{"compound": "the reaction Pt(MeCp)(CH3)3(g) + CH3CH2OH(g) → Pt(s) + cyclo[C(CH2)CHCHCHCH](g) + CH3CHO(g) + 3 CH4(g)", "method": "rev-vdW-DF2", "remark": "this method missed its lab check, putting depositions too far uphill", "reaction energy (electronic) [eV]": -1.06, "reaction Gibbs energy at 200 °C with all gaseous species at partial pressures of 1 bar [eV]": -3.18, "reaction Gibbs energy at 300 °C with all gaseous species at partial pressures of 1 bar [eV]": -3.57, "reaction Gibbs energy at 400 °C with all gaseous species at partial pressures of 1 bar [eV]": -3.95}
{"compound": "the reaction Ti(N(CH3)2)2Cl2(g) + 8 SiH2I2(g) → TiSi2(s) + 4 SiI4(g) + 2 CH3NCH2(g) + 2 SiH3Cl(g) + 6 H2(g)", "method": "r2SCAN+rVV10//rev-vdW-DF2", "remark": "this method missed its lab check, putting depositions too far uphill", "reaction energy (electronic) [eV]": 3.27, "reaction Gibbs energy at 200 °C with all gaseous species at partial pressures of 1 bar [eV]": 0.58, "reaction Gibbs energy at 300 °C with all gaseous species at partial pressures of 1 bar [eV]": 0.13, "reaction Gibbs energy at 400 °C with all gaseous species at partial pressures of 1 bar [eV]": -0.34}
{"compound": "RhH(PF3)4(g) + 9/2 O3(g) → Rh(s) + 4 POF3(g) + 9/2 O2(g) + 1/2 H2O(g)", "method": "RPBE//rev-vdW-DF2", "remark": "this method missed its lab check, putting depositions too far uphill", "reaction energy (electronic) [eV]": -16.58, "reaction Gibbs energy at 200 °C with all gaseous species at partial pressures of 1 bar [eV]": -18.71, "reaction Gibbs energy at 300 °C with all gaseous species at partial pressures of 1 bar [eV]": -19.17, "reaction Gibbs energy at 400 °C with all gaseous species at partial pressures of 1 bar [eV]": -19.61}
{"compound": "the reaction W(CO)6(g) + 6 N2O(g) → W(s) + 6 CO2(g) + 6 N2(g)", "method": "RPBE//rev-vdW-DF2", "remark": "this method missed its lab check, putting depositions too far uphill", "reaction energy (electronic) [eV]": -16.32, "reaction Gibbs energy at 200 °C with all gaseous species at partial pressures of 1 bar [eV]": -19.58, "reaction Gibbs energy at 300 °C with all gaseous species at partial pressures of 1 bar [eV]": -20.21, "reaction Gibbs energy at 400 °C with all gaseous species at partial pressures of 1 bar [eV]": -20.85}
{"compound": "overall Ni(s) deposition reaction from NiCl2(g) and HCHO(g), releasing CO(g) and 2 HCl(g)", "method": "optB88-vdW//rev-vdW-DF2", "remark": "this method missed its lab check, putting depositions too far uphill", "reaction energy (electronic) [eV]": -0.90, "reaction Gibbs energy at 200 °C with all gaseous species at partial pressures of 1 bar [eV]": -1.53, "reaction Gibbs energy at 300 °C with all gaseous species at partial pressures of 1 bar [eV]": -1.63, "reaction Gibbs energy at 400 °C with all gaseous species at partial pressures of 1 bar [eV]": -1.73}
{"compound": "the reaction Ni(dmap)2(g) + 2 SiH3N(CH3)2(g) → NiSi2(s) + Hdmap(g) + CH3N(CH3)CH2C(CH3)O(g) + 2 HN(CH3)2(g) + 2 H2(g)", "system": "Hdmap: 1-dimethylamino-2-propanol, dmap: 1-dimethylamino-2-propoxide", "method": "r2SCAN+rVV10//rev-vdW-DF2", "remark": "this method missed its lab check, putting depositions too far uphill", "reaction energy (electronic) [eV]": -0.55, "reaction Gibbs energy at 200 °C with all gaseous species at partial pressures of 1 bar [eV]": -2.76, "reaction Gibbs energy at 300 °C with all gaseous species at partial pressures of 1 bar [eV]": -3.22, "reaction Gibbs energy at 400 °C with all gaseous species at partial pressures of 1 bar [eV]": -3.67}
{"compound": "the reaction Co(CH2CHCH2)(CO)3(g) + 1/2 H2(g) → Co(s) + CH3CHCH2(g) + 3 CO(g)", "method": "optB88-vdW//rev-vdW-DF2", "remark": "this method missed its lab check, putting depositions too far uphill", "reaction energy (electronic) [eV]": 1.96, "reaction Gibbs energy at 200 °C with all gaseous species at partial pressures of 1 bar [eV]": 0.05, "reaction Gibbs energy at 300 °C with all gaseous species at partial pressures of 1 bar [eV]": -0.33, "reaction Gibbs energy at 400 °C with all gaseous species at partial pressures of 1 bar [eV]": -0.70}
{"compound": "reaction Ti(CH3)2Cp2(g) + 4 SiH2I2(g) → TiSi(s) + SiI4(g) + 6 C2H4(g) + 2 SiI2(g)", "method": "rev-vdW-DF2", "remark": "this method missed its lab check, putting depositions too far uphill", "reaction energy (electronic) [eV]": 3.42, "reaction Gibbs energy at 200 °C with all gaseous species at partial pressures of 1 bar [eV]": 0.63, "reaction Gibbs energy at 300 °C with all gaseous species at partial pressures of 1 bar [eV]": -0.01, "reaction Gibbs energy at 400 °C with all gaseous species at partial pressures of 1 bar [eV]": -0.63}
{"compound": "reaction Ni(CH2CHCH2)Cp(g) + 7/2 AlH3(N(CH3)3)(g) → NiAl3(s) + 1/2 AlCp(g) + 1/2 CpH(g) + 7/2 N(CH3)3(g) + C2H4(g) + 7/2 H2(g) + CH4(g)", "method": "RPBE//rev-vdW-DF2", "remark": "this method missed its lab check, putting depositions too far uphill", "reaction energy (electronic) [eV]": -3.65, "reaction Gibbs energy at 200 °C with all gaseous species at partial pressures of 1 bar [eV]": -6.90, "reaction Gibbs energy at 300 °C with all gaseous species at partial pressures of 1 bar [eV]": -7.57, "reaction Gibbs energy at 400 °C with all gaseous species at partial pressures of 1 bar [eV]": -8.25}
{"compound": "reaction Ir(CH2CHCH2)(CO)3(g) + 6 N2O(g) → Ir(s) + 3 CO2(g) + 3 CO(g) + 5/2 H2(g) + 6 N2(g)", "method": "rev-vdW-DF2", "remark": "this method missed its lab check, putting depositions too far uphill", "reaction energy (electronic) [eV]": -11.71, "reaction Gibbs energy at 200 °C with all gaseous species at partial pressures of 1 bar [eV]": -17.42, "reaction Gibbs energy at 300 °C with all gaseous species at partial pressures of 1 bar [eV]": -18.43, "reaction Gibbs energy at 400 °C with all gaseous species at partial pressures of 1 bar [eV]": -19.45}
{"compound": "the reaction 3 Zn(C2H5)2(g) + MoOCl3(g) → Mo(s) + 3 Zn(C2H5)Cl(g) + 5/2 C2H4(g) + CO(g) + 5/2 H2(g)", "method": "optB88-vdW//rev-vdW-DF2", "remark": "this method missed its lab check, putting depositions too far uphill", "reaction energy (electronic) [eV]": 1.64, "reaction Gibbs energy at 200 °C with all gaseous species at partial pressures of 1 bar [eV]": -2.03, "reaction Gibbs energy at 300 °C with all gaseous species at partial pressures of 1 bar [eV]": -2.66, "reaction Gibbs energy at 400 °C with all gaseous species at partial pressures of 1 bar [eV]": -3.29}
{"compound": "the reaction 2 MoOCl4(g) + 21/2 SiH2Cl2(g) → MoSi2(s) + MoO2Cl2(g) + 3/2 SiCl4(g) + 7 SiHCl3(g) + 7 H2(g)", "method": "r2SCAN+rVV10//rev-vdW-DF2", "remark": "this method missed its lab check, putting depositions too far uphill", "reaction energy (electronic) [eV]": -6.06, "reaction Gibbs energy at 200 °C with all gaseous species at partial pressures of 1 bar [eV]": -7.78, "reaction Gibbs energy at 300 °C with all gaseous species at partial pressures of 1 bar [eV]": -8.07, "reaction Gibbs energy at 400 °C with all gaseous species at partial pressures of 1 bar [eV]": -8.39}
{"compound": "reaction 3/2 [RhCl(CO)2]2(g) + 11/6 Si3H8(g) → Rh3Si4(s) + 3/2 SiCl2(g) + 6 CO(g) + 22/3 H2(g)", "method": "rev-vdW-DF2", "remark": "this method missed its lab check, putting depositions too far uphill", "reaction energy (electronic) [eV]": -1.25}
{"compound": "reaction Zr(CH3O)(MeCp)2(CH3)(g) + Si2H6(g) → ZrSi2(s) + MeCpH(g) + cyclo[C(CH2)CHCHCHCH](g) + 1/2 C2H4(g) + HCHO(g) + 4 H2(g)", "system": "MeCpH: 1-methylcyclopentadiene", "method": "optB88-vdW//rev-vdW-DF2", "remark": "this method missed its lab check, putting depositions too far uphill", "reaction energy (electronic) [eV]": 4.46, "reaction Gibbs energy at 200 °C with all gaseous species at partial pressures of 1 bar [eV]": 0.62, "reaction Gibbs energy at 300 °C with all gaseous species at partial pressures of 1 bar [eV]": -0.07, "reaction Gibbs energy at 400 °C with all gaseous species at partial pressures of 1 bar [eV]": -0.76}
{"compound": "reaction MoCl4(g) + 1/2 H2(g) + NH3(g) → MoN(s) + 4 HCl(g)", "method": "optB88-vdW//rev-vdW-DF2", "remark": "this method missed its lab check, putting depositions too far uphill", "reaction energy (electronic) [eV]": 0.42, "reaction Gibbs energy at 200 °C with all gaseous species at partial pressures of 1 bar [eV]": -0.57, "reaction Gibbs energy at 300 °C with all gaseous species at partial pressures of 1 bar [eV]": -0.72, "reaction Gibbs energy at 400 °C with all gaseous species at partial pressures of 1 bar [eV]": -0.87}
{"compound": "2 Zr(N(CH3)2)4 + 3 Al(CH3)3 → Zr2Al3 + 8 CH3NCH2 + 4 H2 + 9 CH3 (Zr2Al3 solid, all other species gaseous)", "method": "rev-vdW-DF2", "remark": "this method missed its lab check, putting depositions too far uphill", "reaction energy (electronic) [eV]": 26.59, "reaction Gibbs energy at 200 °C with all gaseous species at partial pressures of 1 bar [eV]": 14.24, "reaction Gibbs energy at 300 °C with all gaseous species at partial pressures of 1 bar [eV]": 12.10, "reaction Gibbs energy at 400 °C with all gaseous species at partial pressures of 1 bar [eV]": 9.96}